DFT results

HSE06 gives C₁₃H₉IN₂O₆ (P1̄, No. 2) a calculated least direct gap of 3.12 eV, a calculated band gap with spin-orbit coupling of 2.98 eV and a calculated least direct gap with spin-orbit coupling of 2.98 eV.
HSE06 predicts that Dy₂SiAt₂ (R3̄m, No. 166) (remark: 4f levels left out) has a calculated least direct gap of 0.83 eV.
HSE06 predicts that CeU3O8 (Cmmm) has a calculated least direct gap of 1.13 eV.
HSE06 gives CdSb₂Se₄ (C2/m, No. 12) a calculated least direct gap of 1.31 eV, a calculated band gap with spin-orbit coupling of 0.97 eV and a calculated least direct gap with spin-orbit coupling of 1.27 eV.
HSE06 predicts that MgAlO(PO₄) (P2₁/c, No. 14) has a calculated least direct gap of 7.11 eV and a calculated band gap with spin-orbit coupling of 7.03 eV.
HSE06 gives Cs₃PaSe₈ (I4̄2m, No. 121) a calculated least direct gap of 2.33 eV, a calculated band gap with spin-orbit coupling of 2.14 eV and a calculated least direct gap with spin-orbit coupling of 2.18 eV.
HSE06 predicts that Ba₂SrBiO₆ (P2₁/c, No. 14) has a calculated least direct gap of 0.26 eV.
HSE06 gives RuOsSb4 (P2/m) a calculated least direct gap of 1.17 eV, a calculated band gap with spin-orbit coupling of 0.63 eV and a calculated least direct gap with spin-orbit coupling of 1.19 eV.
HSE06 predicts that NaBa3US6 (R-3c) has a calculated least direct gap of 2.72 eV.
HSE06 gives RbCoO₂ (I4̄2d, No. 122) a calculated least direct gap of 2.81 eV.
HSE06 gives AuCl (P4₂/ncm, No. 138) a calculated least direct gap of 2.92 eV, a calculated band gap with spin-orbit coupling of 2.84 eV and a calculated least direct gap with spin-orbit coupling of 2.84 eV.
HSE06 gives K₂NaRhF₆ (Fm3̄m, No. 225) a calculated least direct gap of 4.54 eV and a calculated band gap with spin-orbit coupling of 4.45 eV.
HSE06 gives Al₂Se₃ (P2₁/c, No. 14) a calculated least direct gap of 3.47 eV and a calculated band gap with spin-orbit coupling of 3.46 eV. Experimentally, Al2Se3 (defect wurtzite, P63mc) has a band gap of 3.1 eV (300 K). Experimentally, Al2Se3 (wurtzite, P63mc) has a band gap of 3.1 eV (298 K).
r2SCAN+rVV10 predicts that C₃H₁₀Cu₂N₁₄ (P1̄, No. 2) has a calculated least direct gap of 1.02 eV.
HSE06 gives CsAcMnS₄ (P2₁/m, No. 11) a calculated least direct gap of 1.34 eV and a calculated band gap with spin-orbit coupling of 1.31 eV.
HSE06 predicts that RhSe₂ (Pnma, No. 62) has a calculated least direct gap of 0.89 eV, a calculated band gap with spin-orbit coupling of 0.30 eV and a calculated least direct gap with spin-orbit coupling of 0.88 eV. In the lab, it shows an optical gap of 0.6 eV (IrSe2 structure, polycrystal, n-type).